Calculated properties

We ran LDA on r2SCAN+rVV10 geometries on the 8-cation-layer free-standing (110) slab of α-PbO2-structured GeO2 (Pbcn) (indices based on a 4.3 × 5.3 × 4.8 Å unit cell, bare surfaces) (remark: not checked against measurements) and found that its E_surf (mean of both faces) is 1.5 J/m2, its excess energy over the rutile-type (P42/mnm) bulk crystal is 287.1 meV per cation, its bulk energy difference ΔE (parent crystal minus P42/mnm rutile) is 91.3 meV per cation and its magnitude of the vacuum-level step across the film is 0.00 eV.

When an isolated slab of 6 cation layers cleaved from bulk rutile SnO2 (P42/mnm) along the (100) plane (2×1 cell, on both faces each of 2 O replaced by 2 F, 30 Å² cell) is calculated with one-shot HSE06 on r2SCAN+rVV10 orbitals and geometries (remark: not checked against measurements), the E_surf (mean of both faces, relative to the crystal and free HF and H2O at 0 K) is -0.2 J/m2, the energy relative to bulk rutile (P42/mnm) and free HF and H2O at 0 K is -69.4 meV per cation, the reaction energy ΔEr of the pristine film with HF, releasing H2O, per O replaced by 2 F (negative if favourable) is -1.483 eV and the ionization energy shift with respect to the bare film (referenced to the bulk band edge, average of both faces) is 1.45 eV.